DFT results

IrPd<sub>2</sub>Pt<sub>9</sub> (No. 123) was studied in DFT (r2SCAN), where its calculated E<sub>gap</sub> equals 0.00 eV.